Calculated properties

Calculations on Al on the Zn site in defect chalcopyrite ZnAl2Se4 with hybrid DFT (HSE06) yield a (+/-) charge transition level above the VBM of 3.13 eV and a (+/-) charge transition level below the CBM of 0.17 eV. With hybrid DFT (HSE06), we obtain for Mg-site Cu in Mg3Sb2 [P-3m1, no. 164] (site 2d at 1/3 2/3 0.37) a (0/-) charge transition level above the VBM of 0.00 eV and a (0/-) charge transition level below the CBM of 0.62 eV.